Simulation summary

| crystal | system | functional | remark | combined adsorption energy of the two reactant molecules before reaction (negative = exothermic) [eV] |
|---|---|---|---|---|
| hydroxylated low-cristobalite SiO<sub>2</sub>(101) with 4.9 non-geminal silanols per nm² | etch step (*NH)3SiF + HF(g) + HF(g) → (*NH)2SiF2 + *NH2 + HF(g) (HF breaking the Si-N back bond, with a second HF as the proton's relay; NH in place of three of the site's O neighbours), 1.63 nm² cell | HSE06-D3(BJ)//r2SCAN+rVV10 | not checked against measurements; a proton is already shared or passed in the adsorbed state | -1.03 |